First-principles data

Compound  System  Functional  Remark  Atoms-in-molecules (AIM) Bader charge of In [e]  Q_Bader(ligands, total) [e]  Outward displacement Δz of the indium atom [angstrom]  Bond length from the In atom to its nearest bonded surface atom [angstrom]  Number of surface atoms still bonded to the In atom
InF₃(011̄2) surface  top In atom (originally bonded to 6 F) carrying 2 py (py = pyridine), lateral cell area of 1.17 nm²  r2SCAN+rVV10  a state may be metastable; crowded by its periodic images  2.08  0.38  1.57  2.08  4
fluorinated bixbyite In2O3(111), with 3.4 F per nm²  top In atom (originally bonded to 3 O and 3 F) carrying 3 C2H5 (the surface has 3 F fewer), 1.78 nm² cell  r2SCAN+rVV10  a state may be metastable  1.29  -1.21  2.88  2.26  1